[r²SCAN] ordered BaAs2.25P0.75 in P1 (remark: doubtful): directionally averaged hole effective mass (harmonic mean) = 0.960 mₑ
[rSCAN] ordered Al0.5Ga1.5Se3 in P1 (remark: doubtful): directionally averaged hole effective mass (harmonic mean) = 0.618 mₑ
[LDA] diindium pentatelluride(I): directionally averaged hole effective mass (harmonic mean) = 1.206 mₑ
[PBEsol] Cu2GeS3 in Cmc21 (remark: doubtful): directionally averaged hole effective mass (harmonic mean) = 0.464 mₑ